1. sulfur diffusion along the Σ5 (210)[001] symmetric tilt grain boundary in fcc rhodium: RPBE (remark: the same calculation in r2SCAN missed its lab check) sum of migration energy along [001] and any defect formation energy 1.04 eV, sum of migration energy along [12̄0] and any defect formation energy 1.36 eV, activation energy difference relative to bulk diffusion, along the easiest direction -1.04 eV, Ea,gb(min) − Ea,bulk + ΔE_seg -2.69 eV
2. manganese diffusion in the Ru lattice: DFT-PBEsol (remark: the same calculation in r2SCAN missed its lab check) Arrhenius activation energy for diffusion, including any point-defect formation term 5.27 eV